Simulation summary

Calculations on NiCdRbCsF₆ in F4̄3m (FM spin arrangement) with LDA (remark: doubtful: it includes the strain energy of another functional's geometry) yield a formation energy of -2.42 eV/atom.